Calculations on interstitial Ru in amorphous Zr41Si11N48 (relaxed from the largest voids, mean over sites) with RPBE on r²SCAN geometries (remark: not checked against measurements; a learned potential made the glass) yield an E_sol vs. bulk Ru of 0.59 eV. With r2SCAN meta-GGA, we obtain for a manganese atom occupying a titanium lattice site in TiSi2 [Fddd] (rich limits set by the pure elements or spontaneous vacancies, ignoring other compounds) (remark: not checked against measurements) an E_sol(Mn), Ti-rich, μ_Mn = E_bulk(Mn) of 1.44 eV and an E_sol(Mn), Si-rich, μ_Mn = E_bulk(Mn) of -0.15 eV. With RPBE on r²SCAN geometries, we obtain for Co on Ti's site in TiB2 [P6/mmm] (rich limits set by the pure elements or spontaneous vacancies, ignoring other compounds) (remark: not checked against measurements; may not be converged with the cell's size) an E_sol(Co), Ti-rich, μ_Co = E_bulk(Co) of 4.13 eV and an E_sol(Co), B-rich, μ_Co = E_bulk(Co) of 1.02 eV. Calculations on an extra Mo atom in amorphous SiO2 (charge 0, mean over cells' lowest sites) with DD-PBE0 on r²SCAN geometries (remark: not checked against measurements; a learned potential made the glass) yield a solution energy (atomic Mo reference) of -0.55 eV. Calculations on one CO molecule in amorphous SiBCN with 8 at.% H (Si28B24N54C8H10 model) (at one cell's lowest site, centred 3.24 Å from the nearest atom of the undisturbed glass, closest contact C to H 2.68 Å) with rev-vdW-DF2 on r²SCAN+rVV10 geometries (remark: not checked against measurements; the glass is a bond-switching model; for the intact gas, which may also react with the glass) yield a solution energy (relative to the free gas, negative if bound) of -0.43 eV. With PBEsol on r²SCAN geometries, we obtain for ruthenium at an interstitial site in Ta2C [P-3m1] (remark: not checked against measurements; a lower, disordered structure isn't counted) an impurity formation energy of Ru with μ_Ru = E_bulk(Ru) of 6.31 eV. Calculations on substitutional silicon in Ta [P42/mnm] (the lowest of the inequivalent sites) with PBEsol on r²SCAN geometries (remark: not checked against measurements) yield an impurity formation energy of Si with μ_Si = E_bulk(Si) of -1.50 eV. With PBEsol on r²SCAN geometries, we obtain for interstitial Ni in amorphous SiO2 (charge +1, Fermi level at mid-gap, mean over cells' lowest sites) (remark: not checked against measurements; a learned potential made the glass) an E_sol vs. bulk Ni of 3.00 eV and a solution energy (atomic Ni reference) of -2.46 eV.